DFT results

1. clean Cu(111), surface Cu atom (bonded to 9 Cu, and to Cl of the adsorbate; level with the adsorbate-free surface's top heavy atom; one of 6 alike) beside reacted SO2Cl2 (split into O2S (on Cu) and 2 × Cl (on Cu)), surface coverage 1.14 nm⁻²: RPBE ΔSCF on r2SCAN+rVV10 geometries (remark: its lab check passed, but had no case like this; other products may be lower) Cu 2p3/2 core-level binding energy relative to EF (calibrated against one experimental peak) 932.58 eV, Cu 2p3/2 binding energy shift relative to the substrate peak -0.23 eV